Calculated properties

bare Ir(111), ordered monolayer of the thiol C11H24S (R-SH → RS* + ½ H2, R = undecyl), 5.24 molecules per nm², 1 per cell by optB88-vdW on rev-vdW-DF2 geometries (remark: not checked against measurements; noisy by about 0.05 eV) -> Φ_bare 5.77 eV
zinc-blende gallium monoarsenide, gallium-site silver, total spin moment of 1 μB in the -1 charge state and 0 μB in the -2 charge state by HISS (remark: such barriers missed their lab check, and real ones can be far lower) -> classical electron-capture energy barrier from the crossing of the configuration-coordinate curves, initial charge -1 1.28 eV, Marcus barrier height for electron trapping at the defect with charge -1 1.57 eV, nonradiative hole capture barrier in the Marcus approximation, charge state -2 before capture 0.54 eV
reaction Ti(cyclo[CCHCHCHCH])Cl3* → TiCl3* + cyclo[CCHCHCHCH]* on Si/Ti-terminated C54-TiSi2(131) (axes a < b < c) by harmonic transition-state theory on rev-vdW-DF2 (remark: this method missed its lab check on barriers; an adsorbate's ring lies on the surface, and has nearly left its metal; close to its periodic image, so may depend on the cell's size; the saddle has no imaginary mode on a rigid slab; the barrier may be too low, as DFT didn't follow the whole path; the saddle is mainly another motion than the bond's breaking) -> log10 of the forward rate coefficient in s⁻¹ at 200 °C 1.1, log10 of the forward rate coefficient in s⁻¹ at 300 °C 3.2, log10 of the forward rate coefficient in s⁻¹ at 400 °C 4.6
gaseous ZrCl3(NMe2), name: trichloro(dimethylamido)zirconium by G0W0@ωB97X-D3(BJ)//ωB97X-D3(BJ) (remark: not checked against measurements) -> binding energy of occupied level 1 counted down from the HOMO, degenerate levels counted once 9.6 eV, binding energy of occupied level 2 counted down from the HOMO, degenerate levels counted once 11.5 eV, binding energy of occupied level 3 counted down from the HOMO, degenerate levels counted once 11.7 eV, binding energy of occupied level 4 counted down from the HOMO, degenerate levels counted once 11.8 eV, binding energy of occupied level 5 counted down from the HOMO, degenerate levels counted once 11.9 eV, binding energy of occupied level 6 counted down from the HOMO, degenerate levels counted once 12.3 eV
Al(CH3CH(CH2)CH3)2(iPr-amd) adsorbed on Al-terminated NiAl(100), iPr-amd: N,N'-diisopropylacetamidinate by detailed balance with unit sticking on r²SCAN+rVV10//rev-vdW-DF2 (remark: the same calculation in rev-vdW-DF2 missed its lab check on binding energies) -> log₁₀ of the desorption rate coefficient in s⁻¹ at 200 °C -1.6, log₁₀ of the desorption rate coefficient in s⁻¹ at 300 °C 2.6, log₁₀ of the desorption rate coefficient in s⁻¹ at 400 °C 5.5
supported Ti_6 cluster on bare m-HfO2(-111), most stable flat-lying geometry by r²SCAN+rVV10 (remark: the program warned about an electronic state; the flat form isn't level) -> shortest intracluster Ti–Ti distance 2.31 Å, d_min to surface O 1.94 Å, cluster net spin magnetic moment from Hirshfeld analysis 1.5 μ_B, E_adh, frozen free-cluster reference (positive = bound) 12.60 eV
gas-phase ligand exchange Mo(N(CH3)2)4 + AlCl3 → Mo(N(CH3)2)3Cl + Al(N(CH3)2)Cl2 by ωB97M-V//ωB97X-D3(BJ) (remark: not checked against measurements) -> ΔrH(298 K) -14.8 kJ mol⁻¹, molar Gibbs energy change on reaction at 100 °C and a pressure of 1 bar -23.9 kJ mol⁻¹, molar Gibbs energy change on reaction at 200 °C and a pressure of 1 bar -26.3 kJ mol⁻¹, molar Gibbs energy change on reaction at 300 °C and a pressure of 1 bar -28.7 kJ mol⁻¹, molar Gibbs energy change on reaction at 400 °C and a pressure of 1 bar -31.2 kJ mol⁻¹
zinc blende GaN with Li on 2.08% of the cation sites and Ti on 4.17% of the cation sites, stress-free, one quasi-random Ga45Ti2LiN48 cell by DFT (LDA) (remark: not checked against measurements) -> energy relative to the wurtzite-type (B4) structure 18.5 meV per formula unit
gaseous GeH2I, name: iodogermyl radical by binary-encounter-Bethe (BEB) theory on G0W0 levels//ωB97X-D3(BJ) (remark: this method missed its lab check) -> maximum of the total ionization cross section σ_ion(E) for electron collisions 10.5 Å²
a bilayer of boron phosphide on MoSSe (Se-Mo-S from the bottom) with its upper layer shifted 1/6 of the cell's long diagonal from AbA Ab stacking, sites lettered from the bottom, anions in capitals, strained to a common lattice, AbA Bc is at 1/3 by r²SCAN+rVV10 (remark: not checked against measurements) -> E − E(AbA Bc) 27.99 meV per unit cell, interlayer spacing d (between the facing atomic planes) 3.555 Å, dipole potential step (upper vacuum relative to lower vacuum) -594.5 mV
single Ga adatom on 1L-MoSe2 by r²SCAN+rVV10 (remark: may depend on the cell and k-mesh) -> shortest distance to an Se atom at the most stable adsorption site 2.72 Å, Δz from the clean surface's topmost atom, at the most stable binding site 1.93 Å, q_Bader at the most stable adsorption site 0.58 e, adatom spin moment magnitude (Hirshfeld) at the preferred adsorption site 0.04 μ_B
amorphous ternary oxide containing gallium and zinc in a mole ratio of 1 to 2, O atom (bonded to 2 Ga and 1 Zn at 1.87 to 2.04 Å), pristine, quenched model 3 by r²SCAN with semicore states (remark: such values missed their lab check; a learned potential made the glass) -> ¹⁷O quadrupolar coupling constant C_Q 4.58 MHz